First-principles data

When the reaction O-[C3H9Si]* + MoO2Cl2 → O-MoOCl2(O[C3H9Si])* at a full inhibitor layer of (diethylamino)trimethylsilane (bound by SiMe3(NEt2) + H* → SiC3H9* + C4H11N; 2.8 per nm²) on amorphous SiO2 with 4.1 OH per nm² (1.45 nm² cell, gas at 10 Pa) is calculated with transition-state theory on ωB97M-V//r2SCAN+rVV10 (remark: not checked against measurements; one patch of a glass that a learned potential made; the slab has a lower form; with estimated vibrations), the lg(k/s⁻¹) for the reaction starting from the adsorbed state, 400 °C is 0.9.